Calculated properties

HfTi<sub>3</sub>O<sub>8</sub> (space group Immm, no. 71) | r2SCAN+D3(BJ) | energy of mixing from TiO2 and HfO2 in the P42/mnm structure 20.24 meV/atom